| crystal | space group | case | method | remark | result |
|---|---|---|---|---|---|
| MgAgAs-type LuNiSb | - | +3.6% biaxial strain in the (111) plane | DFT-r2SCAN | - | strain energy 30.04 meV per atom; mean in-plane stress (negative in compression) 6.480 GPa |
| Zn6SeSTe4 | C222, No. 21 | - | DFT-r2SCAN | - | formation energy from the elements -0.65 eV/atom |
| PbWS<sub>2</sub>Se<sub>2</sub> | P2/m | on the lattice of SnWS2Se2 | DFT (LDA) | - | computed band gap E<sub>g</sub> 0.00 eV |
| ordered Sn<sub>0.75</sub>Ge<sub>0.25</sub>S<sub>2</sub> | - | ultrathin sheet, +3% uniaxial strain along a shortest lattice vector, other dimensions held | DFT-PBEsol | - | computed minimum vertical band gap 1.177 eV |
| ordered Cd<sub>0.2</sub>Zn<sub>0.8</sub>S | R3m | +4.5% shear strain between [0001] and [1-100] | DFT-PBEsol | - | electron band mass 0.16 mₑ |
| Fe<sub>5</sub>PtNi<sub>4</sub> | P4/mmm | - | DFT (LDA) | - | electronic density of states near the Fermi level (within about 0.2 eV) 0.753 states/eV per atom; spin polarization near E<sub>F</sub> -34.14 %; maximum local spin moment 2.521 μB |
| NiGe | P63/mmc | - | DFT-PBE | - | electronic density of states near the Fermi level (within about 0.2 eV) 0.508 states/eV per atom; mean Fermi velocity ⟨v<sub>F</sub>⟩ 6.602 10⁵ m/s; modulus of rigidity (Hill average) 47.53 GPa; VRH Young's modulus 127.8 GPa; energy difference ΔE with respect to the Pm-3m phase -207.8 meV per atom |
| Pt<sub>3</sub>NiCu<sub>8</sub> | Pmmm | +0.75% uniaxial strain along [100] | MACE-MPA-0 (machine-learned potential) | - | strain energy 0.198 meV per atom; σ<sub>uniaxial</sub> (tensile > 0) 0.671 GPa |
| ordered ZrS<sub>1.5</sub>Se<sub>0.5</sub> | P-3m1 | - | MACE-MPA-0+D3(BJ) (machine-learned potential) | - | bulk modulus B 41 GPa |
| ordered Sn<sub>0.3</sub>Ge<sub>0.4</sub>Si<sub>0.3</sub> | Cm | +1% biaxial strain in the (11-20) plane | PET-MAD-S 1.6 (machine-learned potential) | - | V/N 25.8 Å^3/atom |
| FePtNi6 | P4/mmm | +3% biaxial strain in the (001) plane | DFT-PBEsol | doubtful | electronic density of states near the Fermi level (within about 0.2 eV) 1.296 states/eV per atom; spin polarization near E<sub>F</sub> -61.62 %; maximum local spin moment 2.809 μB; strain energy 14.85 meV per atom |
| ordered NbGe<sub>0.5</sub>Sn<sub>0.5</sub> | P3m1 | - | PET-OMat-S (machine-learned potential) | - | softest optical mode frequency at q = 0 (negative if unstable) -31.86 cm⁻¹ |